DFT results

monoclinic Ga$_{2}$Hg$_{3}$S$_{6}$ [P2$_{1}$, #4] (NSP calculation) was studied in DFT-r2SCAN, where its heat of formation equals -0.5 eV atom⁻¹.
Within DFT-r2SCAN, tetragonal Cd$_{2}$PI [I$\bar{4}$2d, #122] is found to have a heat of formation of -0.4 eV atom⁻¹.
cubic Be$_{3}$ZnO$_{4}$ [P$\bar{4}$3m, #215] was studied in DFT-r2SCAN, where its heat of formation equals -2.5 eV atom⁻¹.
Within DFT-r2SCAN, Zr5CuHg4 [P4/n] is found to have a heat of formation of -0.1 eV atom⁻¹.
Within DFT-r2SCAN, tetragonal Hf$_{2}$MgSrO$_{6}$ [P4$_{2}$/nmc, #137] is found to have a heat of formation of -3.5 eV atom⁻¹.
rhombohedral Pd$_{7}$Ba$_{3}$B$_{2}$ [R$\bar{3}$m, #166] was studied in DFT-r2SCAN, where its heat of formation equals -0.5 eV atom⁻¹.
orthorhombic Al$_{3}$Co [Pnma, #62] was studied in DFT-r2SCAN, where its heat of formation equals -0.3 eV atom⁻¹. In experiments on Al3Co (phase not stated), the formation enthalpy is -36.4 kcal/mol (298 K).
monoclinic Al$_{4}$In$_{2}$AsP$_{5}$ [Cm, #8] was studied in r2SCAN+rVV10, where its heat of formation equals -0.6 eV atom⁻¹.